r²SCAN-D4//ωB97X-D3(BJ) gives the gas-phase ion-pair formation e⁻ + GeCl3(NMe2) → GeCl3⁻ + NMe2⁺ (rearranged) + e⁻ (remark: not checked against measurements) a thermodynamic threshold energy at 0 K of 5.03 eV.
B2GP-PLYP-D3(BJ)//ωB97X-D3(BJ) predicts that the gas-phase dissociative ionization e⁻ + Cu(nacnac)(SMe2) → Cu(nacnac)⁺ + Me2S + 2 e⁻ (nacnac: N,N'-dimethyl-2,4-pentanediiminato) (remark: not checked against measurements; spin-contaminated) has a thermodynamic threshold energy at 0 K of 7.90 eV.
PBE0-D3(BJ)//ωB97X-D3(BJ) gives the gas-phase ion-pair formation e⁻ + AsMe2(OtBu) → AsMe2⁻ + OtBu⁺ (rearranged) + e⁻ (remark: not checked against measurements) a thermodynamic threshold energy at 0 K of 8.31 eV.
r²SCAN-D4//ωB97X-D3(BJ) gives the gas-phase dissociative electron attachment e⁻ + TeCl(OSiMe3) → Te(OSiMe3)⁻ + Cl (remark: not checked against measurements) a thermodynamic threshold energy at 0 K of 0.80 eV.
PBE0-D3(BJ)//ωB97X-D3(BJ) gives the gas-phase dissociative ionization e⁻ + Y(OEt)3 → Y(OEt)2 + OEt⁺ (rearranged) + 2 e⁻ (remark: not checked against measurements) a thermodynamic threshold energy at 0 K of 10.85 eV.
r²SCAN-D4//ωB97X-D3(BJ) gives the gas-phase dissociative ionization e⁻ + RhCp(vtms)(CO) → RhCp(vtms)⁺ + CO + 2 e⁻ (vtms: vinyltrimethylsilane) (remark: not checked against measurements) a thermodynamic threshold energy at 0 K of 8.24 eV.
ωB97M-V//ωB97X-D3(BJ) predicts that the process e⁻ + Fe(CO)4(PF3) → Fe(CO)4⁻ + PF3 (DEA, gas phase) (remark: not checked against measurements; the double hybrid and the other functionals disagree) has a thermodynamic threshold energy at 0 K of -0.52 eV.
CCSD(T)//ωB97X-D3(BJ) gives the gas-phase dissociative electron attachment e⁻ + WCl5(SH) → WCl4(SH)⁻ + Cl (remark: not checked against measurements; some of this molecule's thresholds have a large triples correction) a thermodynamic threshold energy at 0 K of -1.47 eV.
PBE0-D3(BJ)//ωB97X-D3(BJ) predicts that the gas-phase dissociative ionization e⁻ + Pt(OH)(Me-amd) → Pt(Me-amd)⁺ + OH + 2 e⁻ (Me-amd: N,N'-dimethylacetamidinato) (remark: not checked against measurements) has a thermodynamic threshold energy at 0 K of 10.31 eV.
CCSD(T)//ωB97X-D3(BJ) predicts that the gas-phase ion-pair formation e⁻ + Se(NHMe)(NEtMe) → Se(NHMe)⁻ + NEtMe⁺ (rearranged) + e⁻ (remark: not checked against measurements) has a thermodynamic threshold energy at 0 K of 5.73 eV.
B2GP-PLYP-D3(BJ)//ωB97X-D3(BJ) predicts that the gas-phase dissociative ionization e⁻ + TiF2(NMe2) → TiF2 + NMe2⁺ (rearranged) + 2 e⁻ (remark: not checked against measurements) has a thermodynamic threshold energy at 0 K of 9.45 eV.
r²SCAN-D4//ωB97X-D3(BJ) gives the gas-phase dissociative ionization e⁻ + Cr(CO)5(NH3) → Cr(CO)4(NH3)⁺ + CO + 2 e⁻ (remark: not checked against measurements; the double hybrid and the other functionals disagree; a ground state's spin is unsure) a thermodynamic threshold energy at 0 K of 9.13 eV.
B2GP-PLYP-D3(BJ)//ωB97X-D3(BJ) predicts that the gas-phase dissociative ionization e⁻ + NiMe2(cod) → NiMe2⁺ + cod + 2 e⁻ (cod: 1,5-cyclooctadiene) (remark: not checked against measurements; spin-contaminated) has a thermodynamic threshold energy at 0 K of 10.11 eV.
B2GP-PLYP-D3(BJ)//ωB97X-D3(BJ) predicts that the gas-phase dissociative ionization e⁻ + Sn(OH)(iPr-amd) → Sn(iPr-amd)⁺ + OH + 2 e⁻ (iPr-amd: N,N'-diisopropylacetamidinato) (remark: not checked against measurements) has a thermodynamic threshold energy at 0 K of 9.36 eV.
CCSD(T)//ωB97X-D3(BJ) gives the gas-phase dissociative ionization e⁻ + GaF3(NHMe2) → GaF3⁺ + HNMe2 + 2 e⁻ (remark: not checked against measurements) a thermodynamic threshold energy at 0 K of 16.09 eV.
r²SCAN-D4//ωB97X-D3(BJ) predicts that the gas-phase dissociative electron attachment e⁻ + RhCp(vtms)(CO) → RhCp(vtms)⁻ (rearranged) + CO (vtms: vinyltrimethylsilane) (remark: not checked against measurements) has a thermodynamic threshold energy at 0 K of 0.99 eV.
r²SCAN-D4//ωB97X-D3(BJ) gives the gas-phase dissociative electron attachment e⁻ + Zr(tBu)(OMe)3 → Zr(tBu)(OMe)2 + OCH3⁻ (remark: not checked against measurements) a thermodynamic threshold energy at 0 K of 3.40 eV.
ωB97M-V//ωB97X-D3(BJ) gives the gas-phase dissociative ionization e⁻ + Te(tBu)Cl → Te(tBu)⁺ + Cl + 2 e⁻ (remark: not checked against measurements) a thermodynamic threshold energy at 0 K of 10.70 eV.
B2GP-PLYP-D3(BJ)//ωB97X-D3(BJ) predicts that the gas-phase dissociative electron attachment e⁻ + V(NtBu)I3 → V(NtBu)I2 + I⁻ (remark: not checked against measurements; the double hybrid and the other functionals disagree; spin-contaminated) has a thermodynamic threshold energy at 0 K of 1.01 eV.
PBE0-D3(BJ)//ωB97X-D3(BJ) predicts that the gas-phase dissociative electron attachment e⁻ + Ni(OH)(dmamp) → Ni(dmamp)⁻ + OH (dmamp: 1-dimethylamino-2-methyl-2-propoxo) (remark: not checked against measurements; a ground state's spin is unsure) has a thermodynamic threshold energy at 0 K of 3.76 eV.
CCSD(T)//ωB97X-D3(BJ) predicts that the gas-phase reaction e + W(CO)3(PH3) → PH3⁺ + W(CO)3 + 2e (remark: not checked against measurements) has a thermodynamic threshold energy at 0 K of 11.34 eV.
ωB97M-V//ωB97X-D3(BJ) predicts that the gas-phase ion-pair formation e⁻ + Te(NMe2)2 → Te(NMe2)⁻ + NMe2⁺ (rearranged) + e⁻ (remark: not checked against measurements) has a thermodynamic threshold energy at 0 K of 5.87 eV.
r²SCAN-D4//ωB97X-D3(BJ) predicts that the gas-phase dissociative ionization e⁻ + NbCl4(OtBu) → NbCl3(OtBu)⁺ + Cl + 2 e⁻ (remark: not checked against measurements) has a thermodynamic threshold energy at 0 K of 9.95 eV.
B2GP-PLYP-D3(BJ)//ωB97X-D3(BJ) gives the gas-phase dissociative electron attachment e⁻ + WCl5(NMe3) → WCl5⁻ + NMe3 (remark: not checked against measurements) a thermodynamic threshold energy at 0 K of -2.05 eV.